DFT results

Si4C in R-3m, #166, (11-20) surface plane, 7.0 Å slab by DFT-PBEsol => E_surf 1.05 J m-2
Ta5W in Cmmm, (100) surface, 13.8 Å film by r²SCAN+SOC (remark: doubtful: it includes the strain energy of another functional's geometry) => E_surf 2.75 J m-2
Sc3CoAg2 intermetallic in Cmmm, #65, (0 1 0) surface plane, 6.8 Å slab by hybrid DFT (HSE06) (remark: doubtful: it includes the strain energy of another functional's geometry) => E_surf 1.38 J m-2
scandium indium gallium nitride (Sc4InGaN2) in P-6m2, #187, (11-20) surface plane, 4.8 Å slab by SevenNet-l3i5 (machine-learned potential) => E_surf 1.08 J m-2
molybdenum nickel boride (MoNiB2) in P21/m, #11, (0 1 0) surface plane, 7.6 Å slab by MACE-MPA-0 (machine-learned potential) => E_surf 3.23 J m-2
RhAsS in P213, #198, (1 1 0) surface plane, 12.2 Å slab by DFT (r2SCAN) => E_surf 1.67 J m-2
Li3OsO4 in C2/m, (010) surface, 7.2 Å film by r²SCAN+D3(BJ) (remark: not the ground state; doubtful: it includes the strain energy of another functional's geometry) => E_surf 1.41 J m-2
Al2AsSb in Amm2, #38, (0 1 0) surface plane, 8.1 Å slab by DFT-PBEsol => E_surf 0.59 J m-2
zirconium iron antimonide (ZrFeSb) in P63mc, #186, (10-10) surface plane, 11.2 Å slab by DFT (LDA) (remark: doubtful: it includes the strain energy of another functional's geometry) => E_surf 2.13 J m-2
Fr4RbBr5 in Immm, (010) surface, 10.9 Å film by r²SCAN+SOC (remark: doubtful: it includes the strain energy of another functional's geometry) => E_surf 0.09 J m-2
PdAgZn2 intermetallic in Fm-3m, #225, (1 1 0) surface plane, 10.8 Å slab by hybrid DFT (HSE06) (remark: doubtful: it includes the strain energy of another functional's geometry) => E_surf 1.01 J m-2
titanium telluride (Ti2Te3) in C2/m, #12, (1 0 0) surface plane, 18.0 Å slab by DFT (LDA) (remark: doubtful: it includes the strain energy of another functional's geometry) => E_surf 0.30 J m-2
Ga2SSeTe in Cc, #9, (0 1 0) surface plane, 6.9 Å slab by DFT (r2SCAN) => E_surf 0.54 J m-2
Hf2PdCu2 intermetallic in P4/mbm, #127, (1 0 1) surface plane, 12.3 Å slab by vdW-DF3-opt2 (remark: doubtful: it includes the strain energy of another functional's geometry) => E_surf 2.07 J m-2
Sr2CaBN3 in P4/mmm, #123, (1 1 0) surface plane, 13.0 Å slab by PET-OMat-S (machine-learned potential) => E_surf 0.45 J m-2
calcium indium antimonide (Ca4InSb) in P4/mmm, #123, (1 0 1) surface plane, 17.2 Å slab by PET-MAD-S 1.6 (machine-learned potential) => E_surf 0.53 J m-2
Sc2HfIn3 intermetallic in P4/mmm, #123, (1 0 1) surface plane, 6.1 Å slab by DFT (r2SCAN) => E_surf 1.38 J m-2
strontium lead selenide (Sr4PbSe5) in I4/m, #87, (1 0 0) surface plane, 14.7 Å slab by PBEsol+D3 (remark: doubtful: it includes the strain energy of another functional's geometry) => E_surf 0.72 J m-2
hafnium aluminum carbide (HfAlC2) in P4/mmm, #123, (1 1 0) surface plane, 9.0 Å slab by PET-OMat-S (machine-learned potential) => E_surf 1.13 J m-2
rubidium thallium iodide (RbTlI2) in R-3m, #166, (10-10) surface plane, 8.7 Å slab by optB88-vdW (remark: doubtful: it includes the strain energy of another functional's geometry) => E_surf 0.30 J m-2
Co5Ni intermetallic in P-62m, #189, (10-10) surface plane, 14.8 Å slab by DFT (r2SCAN) => E_surf 2.53 J m-2
calcium aluminum silicide (CaAlSi) in I41md, #109, (1 0 0) surface plane, 4.2 Å slab by hybrid DFT (HSE06) (remark: doubtful: it includes the strain energy of another functional's geometry) => E_surf 0.92 J m-2
double perovskite La2NiTiO6, (0 1 0) surface plane, 11.1 Å slab by optPBE-vdW (remark: doubtful: it includes the strain energy of another functional's geometry) => E_surf 1.24 J m-2
ZrMoO4 in I41/amd, (110) surface, 5.3 Å film by DFT-PBEsol => E_surf 1.72 J m-2